Simulation summary

HSE06 + SOC predicts that the interface of In₀.₄₃₇₅Al₀.₁₂₅Ga₀.₄₃₇₅P with Mg₀.₃₇₅Zn₀.₆₂₅Se on a (110) GaAs substrate (remark: this method failed a lab check: barrier for electrons) has a CBO (second layer − the first layer) of -0.123 eV.